Q: What does MACE-MPA-0 (machine-learned potential) give for YbNiC2 [Amm2]?
A: The volume is 12.2 Å³ per atom.

Q: What does DFT (PBEsol) give for Sn2Cr2AgCuSe8 [#44]?
A: The volume is 22.3 Å³ per atom.

Task: estimate the MACE-MPA-0 (machine-learned potential) result for Pt5PdCu4 [P4/mmm].
Answer: volume 14.2 Å³ per atom

Q: What does GAM give for the strontium calcium copper oxide Sr2CaCu3O6 [#12]?
A: The volume is 13.6 Å³ per atom.